First-principles data

Within RPBE//r2SCAN+rVV10, the etch step CF4(g) → CF3 (on 1 O) + F (on 1 Ge) (CF4 breaking its C-F bond) on clean rutile GeO2(110) surface (1.07 nm² cell) (remark: not checked against measurements; sensitive to the slab's thickness) is found to have an adsorption energy before reaction (negative if bound) of 0.23 eV and a reaction energy (from the separated reactants to the product) of -0.37 eV.

the reaction Hf(CH3)(Cp)* → Hf(Cp)* + CH3* on Hf/N-terminated HfN(100) was studied in RPBE//rev-vdW-DF2 (remark: this method puts whole depositions too far uphill), where its reaction energy (each species adsorbed separately) equals 0.21 eV.

An O atom (bonded to 2 In and 1 Zn; 1.80 Å from the defect) at an O vacancy with one H 4.2 Å away (charge +1; as H on metal; the missing O was bonded to 3 In and 1 Zn; the metals nearest to the vacant site are In at 2.0 Å, In at 2.3 Å, In at 2.5 Å, Zn at 2.6 Å and Zn at 2.6 Å) in amorphous In-Zn oxide (In:Zn = 1:1) was studied in r2SCAN (remark: such values missed their lab check; a learned potential made the glass), where its quadrupole coupling C_Q of ¹⁷O equals 4.14 MHz and its field-gradient asymmetry η equals 0.52.

SiH2CH3 adsorbed on Si-terminated MnP-type RhSi(011) (axes b < a < c) precovered with 4.4 CH2CHCH2 per nm² (1.58 nm² cell) was studied in RPBE//rev-vdW-DF2 (remark: the same calculation in rev-vdW-DF2 missed its lab check on clean surfaces), where its formation energy (against CH4(g), SiH4(g) and H2(g)) equals 1.16 eV and its change in adsorption energy from the clean surface (positive if weaker) equals 1.40 eV.

Within ωB97X-D3(BJ), the reactant complex of the gas-phase ligand exchange SiH(N(CH3)2)3 + Zn(C2H5)2 → SiH(CH2CH3)(N(CH3)2)2 + Zn(N(CH3)2)(C2H5) (singlet) is found to have an entropy at 298 K and 1 bar relative to the separated reactants of -200.3 J/(mol K) and a total Hirshfeld charge on the first reactant's atoms of 0.20 e.

Pt at an interstitial site in Mg1 Se2 Zn1 (space group P-4m2, No. 115) (an ordered alloy) was studied in HSE06 (remark: a lower state may be missing; a charge may not be stable; this method missed its lab check on levels), where its zero phonon line (electron capture at charge +1) equals 2.24 eV, its relaxation energy (electron capture at charge +1) equals 0.76 eV, its emission peak if radiative (electron capture at charge +1) equals 1.48 eV and its emission width at 300 K (electron capture at charge +1) equals 0.48 eV.

nitrogen vacancy (V_N) in the vicinity of the Al2O3/Al0.25Ga0.75N(0001) interface (6.1 Å into the Al0.25Ga0.75N from interface 2, the N face, (000-1), of Al0.25Ga0.75N against Al2O3, at a site bonded to 4 Ga) was studied in r2SCAN (remark: one site in one model; a metastable level in HSE06; the same calculation in HSE06 missed its lab check), where its transition level above valence band of Al0.25Ga0.75N (+2/+1) equals 0.43 eV, its transition level above valence band of Al0.25Ga0.75N (+1/0) equals 2.69 eV and its transition level above valence band of Al0.25Ga0.75N (0/-1) equals 2.78 eV.

Within PBE0-D3(BJ)/SMD//B3LYP-D4, the aqueous cleavage of the Si-N bond of Si(OPO(OH)2)(OH)2-NHSiH3 (a cluster model of nitride in phosphoric acid) by two HF (3 further explicit waters, etchant at 1 mol/L, its parts already together, associative path) (remark: this method missed its lab check) is found to have a Gibbs energy of the reactant complex relative to the separated reactants (25 °C) of -16.0 kJ/mol, a Gibbs energy of the first transition state relative to the separated reactants (Si-F forms, 25 °C) of 25.6 kJ/mol, a Gibbs energy of the first intermediate relative to the separated reactants (adduct, 25 °C) of -4.7 kJ/mol, a Gibbs energy of the second transition state relative to the separated reactants (H transfer, 25 °C) of -0.2 kJ/mol, a Gibbs energy of the second intermediate relative to the separated reactants (adduct, 25 °C) of -45.7 kJ/mol and a Gibbs energy of the third transition state relative to the separated reactants (Si-N breaks, 25 °C) of -22.7 kJ/mol.

diffusion of the interstitial B in bulk fluorite CoSi2 was studied in PBEsol (remark: not checked against measurements; the defect's lowest form includes an antisite, and might come apart; a path might leave an antisite behind; some host atoms leave their sites in the lowest form), where its migration barrier equals 2.40 eV.

The reaction N-SiI3* + NH3 → N-SiI2(NH2)* + HI (co-reactant's ligand exchange; following N-H* + SiI4 → N-SiI3* + HI; the grafted Si is bonded to one NH of the surface) on β-Si3N4(0001) terminated with 6.0 NH2 and 6.0 NH groups per nm² (1.50 nm² cell) was studied in HSE06-D3(BJ)//r2SCAN+rVV10 with a CCSD(T) cluster correction (remark: not checked against measurements), where its adsorption energy before reaction (negative if bound) equals -0.37 eV, its reaction energy (from the separated reactants to the separated products) equals 0.17 eV, its reaction energy (from the separated reactants to the adsorbed products, before desorption) equals -0.17 eV and its desorption energy of the gaseous product equals 0.34 eV.

Within binary-encounter-Bethe (BEB) theory on G0W0 levels//ωB97X-D3(BJ), gaseous IrH(PF3)4 (name: hydridotetrakis(trifluorophosphine)iridium) (remark: not checked against measurements) is found to have a peak total electron-impact ionization cross section of 29.4 Å² and an electron energy at the peak of the ionization cross section of 103 eV.

MeOH adsorbed on hydroxylated MgO(111), with 13.1 bridging OH per nm² (coverage 1.09 per nm², intact) was studied in r2SCAN+rVV10, where its net Bader charge on the adsorbate equals -0.05 e and its vacuum level shift on adsorption equals 0.57 eV.

atomic oxygen adsorbed on rhodium (111) with oxygen preadsorbed at 9.9 atoms/nm² (1.01 nm² cell) was studied in r2SCAN+rVV10//rev-vdW-DF2 (remark: the same calculation in rev-vdW-DF2 missed its lab check on clean surfaces; the layer rearranges into a higher form than its reference, and a lower one may exist; the search may have missed a lower arrangement of the layer; the slab's lower magnetic state isn't used), where its formation energy (against H2O(g) and H2(g)) equals 1.27 eV and its change in adsorption energy from the clean surface (positive if weaker) equals 1.10 eV.

An O atom (neighbours Ga at 1.83 Å (which has 4 O), Ga at 1.89 Å (4 O), Ga at 1.99 Å (5 O); 2.67 Å from the defect) at interstitial H (charge -1; as H on metal; nearest metals In at 1.8 Å, Ga at 1.9 Å, Ga at 2.6 Å, In at 2.7 Å and Ga at 3.2 Å) in amorphous ternary oxide containing indium and gallium in a mole ratio of 1 to 2 was studied in LAK on r2SCAN geometries (remark: such values missed their lab check; a learned potential made the glass; usually not the lowest form at this charge), where its quadrupole coupling C_Q of ¹⁷O equals 5.94 MHz and its field-gradient asymmetry η equals 0.39.

The reaction Ni(C2H5)* + Cl* → NiCl(C2H5)(g) at the added Ni atom (originally bonded to 4 Cl) on (10-14) surface of NiCl2 with one extra NiCl2 unit (1.44 nm² cell) was studied in ωB97M-V//r2SCAN+rVV10 (remark: not checked against measurements; another spin state is close in energy), where its desorption energy of the etch product equals 1.65 eV.

Within HSE06 ΔSCF on r2SCAN+rVV10 geometries, a P atom (in a molecule with no bond to the surface; bonded to 3 O and C) of intact adsorbed BuPO3H2 on α-cristobalite SiO2 (101) with a trimethylsiloxy grafting density of 2.4 nm⁻² and a surface OH density of 2.4 nm⁻² (coverage 0.61 per nm²) (remark: not checked against measurements; one of several forms of this termination) is found to have a core-level P 2p3/2 binding-energy shift (relative to P bonded to 3 O and C in gaseous BuPO3H2) of -1.03 eV.

Within ωB97M-V/SMD//B3LYP-D4, scission of the boron–oxygen bond of B(OH)2-OSi(OH)3, a cluster model of borosilicate glass, by HF2⁻ accompanied by NH4⁺ in water (3 further explicit waters, etchant at 1 mol/L, its parts already together, associative path) (remark: this method missed its lab check) is found to have a Gibbs energy of the first intermediate relative to the separated reactants (adduct, 25 °C) of 9.5 kJ/mol.

Within PBEsol on r2SCAN geometries, Cd diffusing by the vacancy mechanism in N1 V1 (space group P-6m2, No. 187) (on N's site, paired with a vacancy of N) (remark: not checked against measurements; a structure wasn't relaxed in its final electronic state; the host rearranges differently round the pair and the lone vacancy) is found to have a solute-vacancy binding energy (positive if they attract) of 1.20 eV.

Within r2SCAN+rVV10 on rev-vdW-DF2 geometries, an ordered monolayer of the phosphonic acid C6H2F5O3P (R-PO(OH)2 → RPO3H* + H*, R = pentafluorophenyl, H* on a surface anion) on clean wz-ZnO(10-10) surface (2.98 molecules per nm², 1 per cell) (remark: not checked against measurements) is found to have a reaction energy per molecule (from the uncoated surface and the gas, negative if favourable) of -3.89 eV.

H_i near the SiO2/Al0.25Ga0.75N interface, both polar faces of Al0.25Ga0.75N (1.5 Å into the amorphous SiO2 from interface 1, the metal face, (0001), of Al0.25Ga0.75N against SiO2, bonded to 1 N at charge +1, bonded to 1 Al at charge -1) was studied in TASK (remark: one site in one model; its depth differs with its charge; the same calculation in HSE06 missed its lab check), where its transition level above valence band of Al0.25Ga0.75N (+1/-1) equals 1.87 eV.

Within optB88-vdW//rev-vdW-DF2, the reaction AlH2(acac)* → AlH2* + acac* on Al/Cu-terminated θ-CuAl2(101) (acac: acetylacetonate) (remark: this method puts whole depositions too far uphill) is found to have a reaction energy (each species adsorbed separately) of 0.68 eV.

The band of the symmetric Si-C stretch of CH3 bonded to Si (one mode per cell) at the reacting site after the step O-H* + SiMe3Cl → O-SiMe3* + HCl on hydroxylated α-Al2O3(0001) surface with 15.3 bridging OH groups per nm² (1.4 nm² cell) was studied in PBEsol (remark: not checked against measurements; the product may have lower forms; less sure, as it couples to atoms that were held), where its infrared intensity (per cell, field normal to the surface) equals 30 km/mol.

Mg migration by the vacancy mechanism in W2C (space group P-31m) (on W's site, paired with a vacancy of W, rich limits set by the pure elements or spontaneous vacancies, ignoring other compounds) was studied in optB86b-vdW on r2SCAN geometries (remark: the same calculation in r2SCAN missed its lab check; diffusion in real samples may be far faster), where its activation energy of diffusion with equilibrium vacancies (W-rich) equals 4.73 eV and its activation energy of diffusion with equilibrium vacancies (C-rich) equals 4.65 eV.

Within r2SCAN+rVV10, the reaction Hf-O + H2S → Hf-SH + H-O of one molecule with one Hf-O bond in amorphous HfSiO4 (at one 2.07 Å bond picked as typical, with the attacked Hf bonded to 6 O, and the leaving O to 1 Si and 2 Hf at angles of 100° and 141° to the bond, in the product) (remark: a learned potential made the glass; other bonds change too; the attacked bond doesn't fully break) is found to have a Bader charge of the attacked Hf of 2.61 e, a Bader charge of the leaving O of -1.39 e, a Bader charge of the molecule's S of -0.54 e and a Bader charge of the transferred H of 0.65 e.

Within B3LYP-D4/C-PCM with no outer waters, aqueous [Ta(C2H4O2)(OH)4]⁻ (distorted octahedral, singlet, ligand bound by 2 alcohol O; ligand, in any protonation state: ethylene glycol) is found to have a highest harmonic wavenumber of 3827 cm-1.

Within r2SCAN+rVV10, polar orthorhombic (Pca21) ZrO2 with Nd on 6.25% of the cation sites and compensating vacancies on 1.56% of the O sites ((111) film at 0% biaxial strain, one quasi-random Zr30Nd2O63 cell, uniform polarization reversal with oxygen crossing the cation planes, through Pbcm) (remark: not checked against measurements) is found to have a switching barrier of 126.1 meV per formula unit, an energy of the reversed state relative to the start, with the dopants left in place of 4.3 meV per formula unit, a spontaneous polarization (half the charge switched along c) of 65.6 μC/cm² and a spontaneous polarization (normal to the film) of 38.2 μC/cm².

A defect pair of substitutional P on the N site and substitutional P on the N site in Ga1 N1 (charge +2, Cs symmetry, local vibrational mode: the 4th highest of 4, in a phonon gap) was studied in r2SCAN, where its share of the mode's kinetic energy (on a P 2.33 Å from the defect's P) equals 0.46, its share of the mode's kinetic energy (on the defect's P) equals 0.37, its share of the mode's kinetic energy (on a Ga 2.26 Å from the defect's P) equals 0.04, its share of the mode's kinetic energy (on a Ga 2.25 Å from the defect's P) equals 0.03, its share of the mode's kinetic energy (on a nearby Ga) equals 0.02 and its angle of the motion from the c axis (for the defect's P) equals 44 degrees.

Within PW6B95-D3(BJ)//ωB97X-D3(BJ), the gas-phase oxidative addition Pt(acac)2 + CH3OH → PtH(CH3O)(acac)2 (acac: acetylacetonate) (remark: the same calculation in ωB97M-V missed its lab check on activation energies) is found to have an activation enthalpy at 298 K (from separated reactants, singlet path) of 198.9 kJ/mol.

SiH2I2 adsorbed on Ni/Si-terminated NiSi(111) precovered with 1.9 dmap per nm² (1.54 nm² cell, dmap: 1-dimethylamino-2-propoxide) was studied in optB88-vdW//rev-vdW-DF2 (remark: the same calculation in rev-vdW-DF2 missed its lab check on clean surfaces; the layer has a lower arrangement that the search missed), where its adsorption energy (negative if bound) equals -1.02 eV.

Within G0W0@ωB97X-D3(BJ)//ωB97X-D3(BJ), gaseous IrCp(NCMe) (name: (acetonitrile)(cyclopentadienyl)iridium) (remark: not checked against measurements) is found to have a binding energy of occupied level 19 (counted from the highest, with levels of like energy grouped) of 27.9 eV.

Within r2SCAN, O2 Zr1 (space group P21/c, No. 14) (baddeleyite structure, axes a < b < c, β = 99°, in shear on (110) along [001], other stresses relaxed) is found to have a distance between the Zr-O neighbours that the load stretches most (at 0% shear strain) of 2.162 Å, a distance between the Zr-O neighbours that the load stretches most (at 1.4% shear strain) of 2.179 Å, a distance between the Zr-O neighbours that the load stretches most (at 3.5% shear strain) of 2.205 Å, a distance between the Zr-O neighbours that the load stretches most (at 7% shear strain) of 2.257 Å, a distance between the Zr-O neighbours that the load stretches most (at 8.8% shear strain) of 2.289 Å and a distance between the Zr-O neighbours that the load stretches most (at 10.5% shear strain) of 2.323 Å.

Within rev-vdW-DF2 on r2SCAN+rVV10 geometries, the reaction As-As + H2 → As-H + H-As of one molecule with one As-As bond in amorphous As2Se3 (mean over 2 typical bonds) (remark: barely checked against measurements; a learned potential made the glass; probably about 0.2 eV too low, to judge by coupled cluster on molecules; many such bonds gave no path) is found to have a transition-state energy (relative to the free gas and the empty glass) of 1.71 eV and an activation barrier (from the molecule's lowest state beside the bond) of 1.58 eV.